First-principles data

crystal	symmetry	case	method	remark	result
In₄Hf₃O₁₂	P1	-	GGA-PBEsol	-	electron effective mass 0.32 m_e
CaRuCuSi₂	-	slab cut parallel to the (100) plane, ca. 8 Å thick, outermost calcium exchanged for strontium	HSE	-	work function 3.56 eV
GaBNP	-	neutral N vacancy in a sheet, 32-site supercell	HISS	-	calculated widest gap near the Fermi level 1.543 eV; calculated gap between filled and empty levels 1.143 eV; net spin moment of the cell 1 μB; largest spin moment on one atom 0.363 μB
MoCoGe₄	Pmc2₁	(110) slab, film thickness 9.5 Å	HISS	doubtful: it includes the strain energy of another functional's geometry	surface energy 1.41 J/m2
Sr₂Au₃Ga	Pmm2	neutral Au-on-Ga antisite, 24-site supercell	r²SCAN	-	density of states within about 0.4 eV of the Fermi level 0.473 states/eV per atom
Fe₇Ga₃	P1̄	Sn substitutional on Ga (next to 12 Fe), sublattice concentration 1/9	HSE	-	density of states within about 0.4 eV of the Fermi level 0.350 states/eV per atom; spin polarisation near the Fermi level -30.81 %; net spin moment of the cell 56.35 μB; largest spin moment on one atom 2.926 μB
Ba2NbN3	C2/c	(001) surface, 19.7 Å film	HSE12s	-	ionization potential 4.20 eV
HfZrSn₂S₈	-	slab cut parallel to the (100) plane, approximately 12 Å thick	TASK	-	ionization potential 6.28 eV
Al₂TeSe	P3m1	Zn substitutional on Al (site 2 of 4), sublattice concentration 1/16	rev-vdW-DF2	doubtful: the moment doesn't fit the electron count, so bands are partly filled on this k-mesh	net spin moment of the cell 0.552 μB; largest spin moment on one atom 0.027 μB
W₂Rh₃Zn	P4/mmm	neutral Zn vacancy, 24-site supercell	r²SCAN+SOC	-	density of states within about 0.4 eV of the Fermi level 0.656 states/eV per atom
TiCuGa	P-62m	-	OFR2	-	density of states within about 0.4 eV of the Fermi level 0.603 states/eV per atom
Hf₆TiN₇	I4/mmm	Zr substitutional on Hf (site 1 of 3), 16.7% Zr-doped	r²SCAN+D3(BJ)-ATM	-	density of states within about 0.4 eV of the Fermi level 0.326 states/eV per atom
Rb₂TeN₂	C2/c	-	GGA-PBEsol	-	lattice constant a 10.41 Å; lattice constant b 6.002 Å; lattice constant c 10.41 Å
CdAl₄P₄S	Cm	-	r²SCAN	-	volume 21.3 Å³/atom
TlCrOsO₆	P312	(112̄0) slab, film thickness 5.1 Å	PBEsol+SOC	-	ionization potential 6.14 eV
Nb₃WO₆	P1	-	SG4	-	density of states within about 0.4 eV of the Fermi level 0.620 states/eV per atom
Mn₃FePt₄Ni₅	Cm	-	GGA-PBEsol	not the ground state	formation energy -0.13 eV/atom
Nb₄Mo₂Si₃Ge	Amm2	-	GGA-PBEsol	-	formation energy -0.55 eV/atom
Nb2Mo3	R-3m	(10-11) surface, 11.2 Å film	HSEsol	-	density of states within about 0.2 eV of the Fermi level 0.580 states/eV per atom
Nb₂MoSiGe	Pmc2₁	-	r²SCAN	-	density 8.053 g/cm³; mean distance to the nearest neighbour 2.547 Å; lattice constant a 3.565 Å; lattice constant b 6.658 Å; lattice constant c 6.646 Å; mean distance from Si to its 9 nearest neighbours 2.605 Å
Ti₂Co₅Cu	I4/mmm	-	GGA-PBEsol	-	magnetic moment 0.39 μB/atom
In₅N₃As₂	R3̄m	P substitutional on N (site 1 of 2), 16.7% P-doped	GGA-PBEsol	-	lattice constant a 3.529 Å; lattice constant c 47.61 Å; mean distance from the doped site to its 6 nearest neighbours 2.652 Å; change in volume per atom 4.798 %
Cr3Si-type Nb₃Al	-	Pt substitutional on Al, 25% Pt-doped	r²SCAN	-	density of states within about 0.4 eV of the Fermi level 0.982 states/eV per atom
Mg₄In₅Ga	P1̄	(100) slab, film thickness 10.2 Å	GGA-PBEsol	-	surface energy 0.66 J/m2
AlB2-type TiB₂	P6/mmm	Ru substitutional on Ti, sublattice concentration 1/8	MACE-MPA-0 (machine-learned potential)	-	substitution energy 3.10 eV
CuIn2Sn2	C2/c	-	GGA-PBEsol	-	volume 22.9 Å³/atom
In₆GaP₄As₃	P1	neutral Ga-on-P antisite (site 1 of 4), 28-site supercell	GGA-PBEsol	doubtful	net spin moment of the cell 0.239 μB; largest spin moment on one atom 0.027 μB
Mn₃Rh	Pm3̄m	(111) slab, film thickness 4.1 Å	WC	doubtful: it includes the strain energy of another functional's geometry	surface energy 2.75 J/m2
MoNi₂Si₃	R3m	-	PET-OMat-S (machine-learned potential)	-	bulk modulus 162 GPa
Mn₃Fe₆SiGe₂	Immm	-	GGA-PBEsol	-	bulk modulus 250 GPa
ScPdP	P6̄2m	-	PET-OMAD-S (machine-learned potential)	-	elastic constant C44 75.13 GPa; Poisson's ratio (Hill average) 0.280; longitudinal speed of sound in a polycrystal 5.927 km/s; transverse speed of sound in a polycrystal 3.276 km/s; elastic Debye temperature 436.5 K
Sr₂IrBiO₆	P1̄	-	GGA-PBEsol	not the ground state	formation energy -1.79 eV/atom